Simulation summary

Within ωB97M-V/SMD//B3LYP-D4, the second transition state in the aqueous cleavage of the Si-N bond of SiH(NH2)2-NHSiH3 (a cluster model of hydrogen-rich nitride or polysilazane) by HF (3 further explicit waters, etchant at 1 mol/L, associative path; at this point: H transfer) is found to have a Si-N Wiberg bond order (bond to the leaving group) of 0.81, a central Si atomic charge (IAO) of 1.57 e and an IAO-derived partial atomic charge on the N being displaced of -1.18 e.

the third intermediate in the aqueous cleavage of the Si-N bond of Si(NHSiH3)(NH2)2-NH2 (a cluster model of silicon nitride) by HF with H3O⁺ (3 further explicit waters, etchant at 1 mol/L, its parts already together, associative path; at this point: adduct) was studied in ωB97M-V/SMD//B3LYP-D4, where its Si-N Wiberg bond order (bond to the leaving group) equals 0.55, its central Si atomic charge (IAO) equals 1.76 e, its IAO-derived partial atomic charge on the N being displaced equals -0.81 e and its Si-O WBO (newly formed bond) equals 0.79.

Within ωB97M-V/SMD//B3LYP-D4, the fourth intermediate in the aqueous cleavage of the Si-N bond of Si(NH2)2(OH)-N(SiH3)2 (a cluster model of silicon nitride) by HF with H3O⁺ (3 further explicit waters, etchant at 1 mol/L, its parts already together, associative path; at this point: adduct) is found to have a Si-N Wiberg bond order (bond to the leaving group) of 0.61, a central Si atomic charge (IAO) of 1.79 e, an IAO-derived partial atomic charge on the N being displaced of -1.32 e and a Si-F WBO (newly formed bond) of 0.48.

the sixth transition state in the aqueous cleavage of the Si-N bond of Si(NH2)2(OH)-NHSiH3 (a cluster model of silicon nitride) by acetic acid (3 further explicit waters, etchant at 1 mol/L, associative path; at this point: H transfer) was studied in ωB97M-V/SMD//B3LYP-D4, where its Si-N Wiberg bond order (bond to the leaving group) equals 0.45, its central Si atomic charge (IAO) equals 1.75 e and its IAO-derived partial atomic charge on the N being displaced equals -0.94 e.

Within ωB97M-V/SMD//B3LYP-D4, the second saddle point along the path for aqueous-phase Si–N cleavage by OH⁻ in a Si(NHSiH3)2(NH2)–NH2 cluster representing silicon nitride (3 further explicit waters, etchant at 1 mol/L, associative path; at this point: H transfer) is found to have a Si-N Wiberg bond order (bond to the leaving group) of 0.53, a central Si atomic charge (IAO) of 1.69 e and an IAO-derived partial atomic charge on the N being displaced of -0.89 e.

Within ωB97M-V/SMD//B3LYP-D4, the transition state of the first step of aqueous silicon–nitrogen bond cleavage by HF2⁻ in the silicon nitride model compound Si(NHSiH3)2(OH)–NHSiH3 (3 further explicit waters, etchant at 1 mol/L, associative path; at this point: Si-F forms) is found to have a Si-N Wiberg bond order (bond to the leaving group) of 0.76, a central Si atomic charge (IAO) of 1.76 e, an IAO-derived partial atomic charge on the N being displaced of -1.18 e and a forming-bond Si–F Wiberg index of 0.22.

the second transition state in the aqueous cleavage of the Si-N bond of Si(OH)2-NH in the ring Si(OH)2NH(SiH2NH)3 (a cluster model of silicon nitride) by HF (3 further explicit waters, etchant at 1 mol/L, associative path; at this point: Si-N breaks) was studied in ωB97M-V/SMD//B3LYP-D4, where its Si-N Wiberg bond order (bond to the leaving group) equals 0.21, its central Si atomic charge (IAO) equals 1.88 e and its IAO-derived partial atomic charge on the N being displaced equals -0.98 e.

Within ωB97M-V/SMD//B3LYP-D4, the fifth transition state in the aqueous cleavage of the Si-N bond of Si(NH2)2F-NHSiH3 (a cluster model of silicon nitride) by water (helped by HF) (3 further explicit waters, etchant at 1 mol/L, associative path; at this point: 2 H transfers) is found to have a Si-N Wiberg bond order (bond to the leaving group) of 0.66, a central Si atomic charge (IAO) of 1.80 e and an IAO-derived partial atomic charge on the N being displaced of -1.20 e.